First-principles data

α-cristobalite SiO2(101) with 4.9 single silanols per nm², band of the Si-O stretch of OH bonded to Si (mixed with the bend of OH bonded to Si; motion of the slab's own bonds; one mode per cell) at the reacting site before the step Hf-O-H* + SiH3(NiPr2) → Hf-O-SiH3* + HNiPr2 (earlier: HfCl4 binds at O-H and loses Cl as HCl, then H2O replaces the grafted group's Cl with OH, releasing HCl (three times)), 1.6 nm² cell; PBEsol (remark: such values missed their lab check in r2SCAN+rVV10); harmonic wavenumber: 940 cm⁻¹
clean TiN(100) surface, MoOF4 adsorbed on a full inhibitor layer of aniline (bound by aniline → C6H6N* + ½ H2; 4.5 per nm²), less one molecule per cell,, 1.78 nm² cell; rev-vdW-DF2//r²SCAN+rVV10 (remark: not checked against measurements); molecular E_ads, negative for exothermic adsorption: -2.75 eV
silicon (100)-(2×1) surface, dimer dangling bonds each saturated by one H, reaction Si-H* + Mo(NtBu)2(NMe2)2 → Si-Mo(NtBu)2(NMe2)* + HNMe2 (ligand exchange on a hydrogen-ended surface), 1.18 nm² cell; HSE06-D3(BJ)//r²SCAN+rVV10 (remark: not checked against measurements); ΔE_ads before reaction (negative if bound): -0.92 eV; energy of the separated products relative to the separated reactants: -0.85 eV
gaseous (2,4-dimethylpentadienyl)(ethylcyclopentadienyl)ruthenium (Ru(EtCp)(dmpd)), Ru atom (bonded to 10 C), isolated molecule; PBEsol ΔSCF on r²SCAN+rVV10 geometries (remark: its lab check passed, but lacked some of these elements; its calibration, in a metal, may not carry over; less sure for a transition metal in a compound); EB(Ru 3d5/2) (E_vac = 0, calibrated to one experimental line): 285.53 eV
amorphous InZnO_x (In/Zn = 2/1), Zn atom (neighbours O at 1.99, 2.02 and 2.04 Å; H at 1.62 Å; nearest metal In at 2.90 Å; 1.62 Å from the defect) at an O vacancy holding one H (charge +1; as H on metal; the missing O was bonded to 3 In and 1 Zn; nearest metals Zn at 1.8 Å, In at 2.1 Å, In at 2.3 Å, In at 2.6 Å and In at 3.4 Å); r²SCAN (remark: such values missed their lab check; a learned potential made the glass; the sign means little, as η is near 1); ⁶⁷Zn quadrupolar coupling constant C_Q: -20.5 MHz; EFG asymmetry parameter η: 0.94
cubic indium monoarsenide [F-43m], Te substituting for As (TeAs), charge +1, no free-carrier scattering, 1e20 defects/cm³; r²SCAN + T-matrix and Boltzmann transport (remark: this method missed its lab check on dopants that give free carriers; the defect's scattering is probably a little low; the host's gap nearly or wholly closes in this functional); average rate of phonon scattering by defects at 0.5 THz: 0.031 ns⁻¹; average rate of phonon scattering by defects at 1 THz: 1.9 ns⁻¹; average rate of phonon scattering by defects at 1.5 THz: 24 ns⁻¹; average rate of phonon scattering by defects at 2 THz: 9.5 ns⁻¹
YMo6Se8 [R-3], r2SCAN structure; r²SCAN + SOC + Boltzmann transport with a constant mean free path (remark: the same calculation in r2SCAN missed its lab check; the mean Hall coefficient's sign depends on the scattering that is assumed; so anisotropic that a polycrystal's value can lie far from the mean); ordinary low-field Hall coefficient RH for B ∥ a at 295 K (negative for electrons): 9.54 ×10⁻¹⁰ m³/C; weak-field ordinary Hall constant at 295 K for a c-axis field (positive if hole-like): -18.0 ×10⁻¹⁰ m³/C; ordinary Hall effect (OHE) coefficient averaged over orientations at 295 K (weak field, negative for electrons): 0.374 ×10⁻¹⁰ m³/C
bare Ru(0001), reaction [C4H10O3P]H* + MoCl5 → [C4H10O3P]MoCl4* + HCl at a full inhibitor layer of butylphosphonic acid (bound by BuPO3H2 → PC4H10O3* + ½ H2; 5.7 per nm²), 1.57 nm² cell, gas at 10 Pa; transition-state theory on r²SCAN+rVV10 (remark: not checked against measurements; each molecule is taken to wait as the bound ion; from a constrained structure, not a true saddle; the adsorbed precursor is ionized, so this holds only at about one per cell; the final products' energy is unknown; the reference layer relaxed to a lower form; with estimated vibrations); log10 of the net rate per site in s⁻¹ at 250 °C, ignoring competing reactions: -29.3; log10 of the net rate per site in s⁻¹ at 400 °C, ignoring competing reactions: -20.4; log10 of the net rate per site in s⁻¹ at 550 °C, ignoring competing reactions: -16.6